DFT results

LaY2In2 (P-1) was studied in DFT (r2SCAN), where its shortest In–In bond length equals 3.12 Å, its nearest-neighbour Y–In distance equals 3.17 Å and its nearest-neighbour La–In distance equals 3.27 Å.
ordered PdIn0.75Ga0.25 (P4/mmm) was studied in DFT (r2SCAN), where its zz component of the Ga electric-field-gradient tensor in its principal axis system equals 0.79 ×10²¹ V/m², its EFG asymmetry (Ga) equals 0.00, its Ga quadrupolar coupling magnitude equals 3.25 MHz and its highest zero-field quadrupole resonance frequency of the Ga nuclei equals 1.63 MHz.
Within DFT (r2SCAN), Ba3SrAu (Pm-3m) is found to have a rigidity modulus of 8.6 GPa, a Young's modulus E of 21.8 GPa, a negative ratio of transverse to axial strain of 0.27, a ρ of 4.17 g/cm3, a bulk modulus (K) of 15.8 GPa and an AU of 0.00.
Within r²SCAN+U+rVV10, CsNaCoI4 (P21/m) is found to have a convex hull distance ΔE_hull of 20 meV/atom, a ρ of 4.26 g/cm3 and a formation energy with SOC of -1.039 eV/atom.
Within r²SCAN+rVV10, B2TeO5 (C2/c) is found to have a C11 of 21.6 GPa, a C12 of 32.8 GPa, a C13 of 20.2 GPa, a C22 of 79.9 GPa, a C23 of 21.0 GPa and a C33 of 38.9 GPa.
V2O3F3 (P1) was studied in r²SCAN+U, where its V 3d electron count per atom (filled states) equals 2.8, its centroid of the occupied V 3d PDOS (E_VBM = 0) equals -4.19 eV, its O 2p electron count per atom (filled states) equals 4.6, its centroid of the occupied O 2p PDOS (E_VBM = 0) equals -3.58 eV, its F 2p electron count per atom (filled states) equals 5.6 and its centroid of the occupied F 2p PDOS (E_VBM = 0) equals -4.61 eV.
Within r²SCAN+rVV10, Cs2(SH)Cl (P4/nmm) is found to have a Cl 3p electron count per atom (filled states) of 5.8 and a centroid of the occupied Cl 3p PDOS (E_VBM = 0) of -1.56 eV.
Within DFT (r2SCAN), Li5ScCl8 (Cmmm) is found to have an E(VB) − E(VB−1) of 0.00 eV.
NiPu2O8 (C2/m) was studied in DFT (r2SCAN), where its electron band mass equals 2.00 mₑ.
Within hybrid DFT (HSE06), K2InPuCl8 (P2/m) is found to have a calculated electronic band gap of 3.45 eV.
Ca8MgAu2 (C2/m) was studied in DFT (r2SCAN), where its atomic volume equals 33.7 Å3/atom.
Within DFT (r2SCAN), YNiAl6 (P4/mmm) (remark: metallic, and in good metals electrons carry most of the heat) is found to have a B/G ratio of 1.52, a longitudinal wave speed cL of 7.04 km/s, a shear wave velocity of 4.17 km/s, a mean sound velocity vm of 4.62 km/s, a Debye temperature of 527 K and a minimum phonon thermal conductivity of 1.3 W m-1 K-1.